Calculations on LuC8 (P6/mmm) with GGA-PBEsol yield a N(E) within ~0.2 eV of E_F of 0.187 states/eV per atom, a G_Hill of 114.5 GPa, an E_VRH of 287.9 GPa, an elastic stiffness coefficient c11 of 796.0 GPa, an elastic stiffness coefficient c12 of 118.8 GPa and an elastic stiffness coefficient c13 of 50.83 GPa.